DFT results

formula & system & theory & remark & result \\
\hline
activated complex for nitrogen diffusion into the (111) face of molybdenum & N overlayer of 9.7 nm⁻² (5/cell), least-bound adatom between its lowest-energy sites at depth ≤ 2.15 Å and at 2.15–4.3 Å, the rest remaining on the surface & rev-vdW-DF2 & the layer reconstructs the surface, and other reconstructions may be lower; a whole plane shifted sideways, so it may depend on the slab's size; the saddle leads to a state with another adatom moved & N local-mode frequency, lower of two normal to the migration path, host frozen 550 1/cm; vibrational wavenumber of N in the frozen host (upper of two modes normal to the path) 641 1/cm \\
activated complex for nitrogen diffusion into the (10-11) face of ruthenium & N overlayer of 4.5 nm⁻² (3/cell), least-bound adatom between its lowest-energy sites at depth ≤ 2.15 Å and at 2.15–4.3 Å, the rest remaining on the surface & rev-vdW-DF2 & - & N local-mode frequency, lower of two normal to the migration path, host frozen 740 1/cm; vibrational wavenumber of N in the frozen host (upper of two modes normal to the path) 763 1/cm \\
an extra N atom in amorphous Al60Ti40 & in one cell, at the most stable site, with nearby atoms Ti 1.98, Ti 2.00, Al 2.10, Ti 2.10, Ti 2.15, Ti 2.18 Å away & r²SCAN & a learned potential made the glass & lowest of the three N vibrational frequencies with host atoms fixed 373 1/cm; second-highest of the three vibrational frequencies of N in the frozen host 432 1/cm; wavenumber of the highest of three localised nitrogen modes in a rigid host 614 1/cm \\
interstitial nitrogen just below the titanium (0001) surface & N in its lowest-energy position at depths up to 2.15 Å, 1.9 atoms nm⁻² & rev-vdW-DF2 & magnetic, but relaxed without spin & lowest of the three vibrational frequencies of N (host atoms fixed) 563 1/cm; N vibrational frequency (second highest of three modes, frozen lattice) 565 1/cm; wavenumber ν̃ of the highest of three localised nitrogen vibrations in a static lattice 570 1/cm \\
activated complex for nitrogen diffusion into the (100) face of tungsten & N areal density 1.2 nm⁻², path endpoints: lowest-energy sites on the surface and up to 2.15 Å below it & rev-vdW-DF2 & - & N local-mode frequency, lower of two normal to the migration path, host frozen 615 1/cm; vibrational wavenumber of N in the frozen host (upper of two modes normal to the path) 724 1/cm \\
hexagonal MoSi$_2$(10-11), Si termination, with N in a subsurface interstitial site & least strongly bound atom of the N adlayer (9.8 nm⁻², 7 per cell), lowest-energy site at a depth of 2.15 to 4.3 Å, other adatoms remaining on the surface & rev-vdW-DF2 & the layer reconstructs the surface, and other reconstructions may be lower; a whole plane shifted sideways, so it may depend on the slab's size & lowest of the three vibrational frequencies of N (host atoms fixed) 388 1/cm; N vibrational frequency (second highest of three modes, frozen lattice) 500 1/cm; wavenumber ν̃ of the highest of three localised nitrogen vibrations in a static lattice 716 1/cm \\